First-principles data

* Al<sub>2</sub>In<sub>2</sub>NP<sub>3</sub> (No. 25), Ge<sub>P</sub> defect (site 1 of 2), 1 of 12 replaced: r²SCAN ΔE<sub>sub</sub> 2.09 eV
* VScLaAsO<sub>8</sub> (No. 119): HSE 50th-percentile optical transition energy 9.924 eV, ΔH<sub>mix</sub> relative to Sc<sub>2</sub>VAsO<sub>8</sub> (I-4m2) and La<sub>2</sub>VAsO<sub>8</sub> (I-4m2) 46.37 meV atom⁻¹
* CaSr<sub>2</sub>BN<sub>3</sub> (No. 123): DFT-LDA (remark: doubtful: it includes the strain energy of another functional's geometry) formation energy from the elements -1.24 eV atom⁻¹
* ordered ZrSe<sub>1.5</sub>Te<sub>0.5</sub>, Vac<sub>Te</sub> (q = 0) defect in a sheet, 36 atoms/cell: HSE calculated largest E<sub>g</sub> near the Fermi energy 1.049 eV, calculated energy gap between occupied and unoccupied states 0.000 eV
* BiSc<sub>2</sub>Se(11-20) (No. 160), 3.9 Å thick film: GGA-PBEsol vacuum work function 4.04 eV
* FeVTa<sub>6</sub>(100) (No. 139), 4.5 Å thick film: GAM (remark: doubtful: it includes the strain energy of another functional's geometry) E<sub>surf</sub> 3.06 J m-2
* PtVS<sub>4</sub> (No. 12), S<sub>Pt</sub> (q = 0) defect, 36 atoms/cell: r2SCAN+D3(BJ) mean outward NN displacement Δr around the defect -0.028 Å, displacement d<sub>max</sub> of the most displaced host atom 0.147 Å
* ZnRu<sub>2</sub>Cr (No. 123), Cr<sub>Zn</sub> (q = 0) defect, 32 atoms/cell: PBEsol+DMFT max. long-lived d moment (PM state) 1.133 μ_B, maximum short-time (τ = 0) d-shell moment 2.273 μ_B
* Ba3Au4, (010) film, about 12 Å thick: HSE calculated band-gap energy 0.00 eV
* RbIO<sub>2</sub>F<sub>2</sub>(100) (No. 29), 12.7 Å thick film: HSE E<sub>surf</sub> 0.19 J m-2
* ZnPtSr (No. 194), Ga<sub>Zn</sub> defect, 1 of 8 replaced: GGA-PBEsol (remark: doubtful) density of states N(E) averaged over approximately E<sub>F</sub> ± 0.4 eV 0.377 states/eV per atom
* CdHg2SeTe2 (C2): GGA-PBEsol effective mass of electrons 0.49 m_0
* Nb<sub>2</sub>C (No. 164), Y<sub>Nb</sub> defect, 1 of 18 replaced: HSE03 density of states N(E) averaged over approximately E<sub>F</sub> ± 0.4 eV 0.403 states/eV per atom
* Rh<sub>3</sub>MnSc<sub>2</sub>(010) (No. 65), 13.1 Å thick film: HSE calculated band-gap energy 0.00 eV
* orthorhombic Sb<sub>2</sub>S<sub>3</sub>, Si<sub>Sb</sub> defect (3-fold site), 1 of 16 replaced: B3PW91 calculated largest E<sub>g</sub> near the Fermi energy 1.625 eV, calculated energy gap between occupied and unoccupied states 1.625 eV, total magnetic moment per cell 1 μ_B, maximum local spin moment 0.255 μ_B; vs experiment: undoped Sb2S3 (Pnma): band gap = 1.7 eV (0 K)
* Sc<sub>8</sub>C<sub>3</sub>Se<sub>3</sub>O (No. 166), N<sub>i</sub> (q = 0) defect, 30 atoms/cell: DFT-LDA density of states N(E) averaged over approximately E<sub>F</sub> ± 0.4 eV 0.308 states/eV per atom